Simulation summary

Compound; Symmetry; Case; Functional; Remark; Result
ordered HgS0.5Te0.5; Fdd2, #43; -; r²SCAN; -; volume 30.6 Å³ per atom
ordered MoS0.5Se1.5; Pmm2, #25; point defect Fe_Mo (site 3 of 4), 1/8 substitution; LAK; doubtful: it includes the strain energy of another functional's geometry; substitution energy 3.01 eV